Computed values

crystal & system & functional & remark & calculated mean energy of the lowest majority-spin Mo d level in the gap (above the valence band edge) [eV] & calculated bottom of the lowest majority-spin Mo d level in the gap (above the valence band edge) [eV] & calculated top of the lowest majority-spin Mo d level in the gap (above the valence band edge) [eV] & filling of the lowest majority-spin Mo d level in the gap [%] & share on Mo of the lowest majority-spin Mo d level in the gap [%] \\
\hline
Mo-doped rutile GeO$_{2}$ (P42/mnm) with 6.25% of the Ge sites substituted (2.2×10²¹ cm⁻³) & neutral dopants in a periodic supercell, undoped r2SCAN lattice parameters, without SOC & TASK on r2SCAN geometries & not checked against measurements & 1.27 & 1.18 & 1.35 & 100 & 80 \\